Computed values

Formula  Space group  System  Theory  Remark  Result
Al1 As1 P1 Tl1  P3m1  Sn replacing As (Sn_{As}) (next to 1 Al and 3 Tl), 12.5% Sn doping  HSE06 hybrid DFT  doubtful  total spin magnetic moment of the cell 0.500 μ_B; highest spin magnetic moment among all atomic sites 0.116 μ_B
SnO (tin monoxide)  Pmn21  -  r2SCAN+rVV10  -  harmonic average of the effective mass of holes over crystal directions 0.740 mₑ
Cd1 Mg1 O5 Zn3  Cm  -  SevenNet-0 (machine-learned potential)  -  isotropic shear modulus μ (Hill approximation) 34.55 GPa; Hill Young's modulus E_H 94.42 GPa; highest zone-center phonon frequency of the computed cell 526.2 cm-1; enthalpy of mixing ΔH_mix from the Cm end members CdZn4O5 and CdMg4O5 -2.717 meV per atom
SnSi4CGe4  Imm2  (100) surface, 5.7 Å film  r2SCAN+D3(BJ)  -  E_vac − E_F 4.7 eV
Cl6 Ga1 Ti1  -  neutral antisite Cl on the Ga sublattice (Cl_{Ga}) in a sheet, relative to the pure elements, supercell of 32 atoms  r2SCAN meta-GGA  doubtful: the cell isn't fully relaxed  defect formation energy 4.1 eV
Co1 Pt1 Si4  P4/mmm  (101) surface, 9.6 Å thick film  DFT (PBEsol)  -  density of states N(E) averaged over approximately E_F ± 0.2 eV 0.207 states/eV per atom
Al1 Mo6 Pt1  Pm-3  -  DFT (PBE)  -  density of states N(E) averaged over approximately E_F ± 0.4 eV 0.666 states/eV per atom
bcc gold  -  -  DFT (PBE)  -  density of states N(E) averaged over approximately E_F ± 0.4 eV 0.285 states/eV per atom
Br1 I5 Rb2 Si1  I4mm  (100) surface, 11.8 Å thick film  r2SCAN meta-GGA  -  surface energy per unit area 0.1 J/m^2
Hf3SSe4Te  P3m1  neutral Se vacancy (site 2 of 4), 36-atom cell, from the pure elements  DFT (PBE)  doubtful: it includes the strain energy of another functional's geometry  defect formation energy 3.7 eV
orthorhombic antimony selenide  Pnma  As replacing Se (As_{Se}) (3-fold site), 4.17% As doping  r2SCAN+D3(BJ)  -  lattice parameter a 12.12 angstrom; unit-cell parameter b 3.972 angstrom; cell length c 11.41 angstrom; average distance from the dopant site to its 3 nearest neighbors 2.699 angstrom; relative change in volume per atom -0.431 %
CdAs2O6 (cadmium metaarsenate)  P-31m  (11-20) surface, 4.9 Å thick film  DFT (PBEsol)  -  ionization potential (IP) 7.7 eV
Ba1 O6 Sn1 Sr1 Ti1  I-4  -  PBE+U  -  atomic volume 14 Å^3/atom
InAl5N6  Cm  -  mBJ  -  calculated widest band gap in the vicinity of the Fermi level 3.612 eV; calculated energy gap between occupied and unoccupied states 3.612 eV
N5 Sc3 Y2  R-3m  neutral Sc vacancy defect (v_{Sc}) (site 2 of 2), 30-atom supercell  DFT (PBEsol)  doubtful: the moment doesn't fit the electron count, so bands are partly filled on this k-mesh  total spin magnetic moment of the cell 1.59 μ_B; highest spin magnetic moment among all atomic sites 0.141 μ_B
Hf1 Ni1 Si2  Pmn21  -  MACE-MPA-0 (machine-learned potential)  -  atomic volume 14 Å^3/atom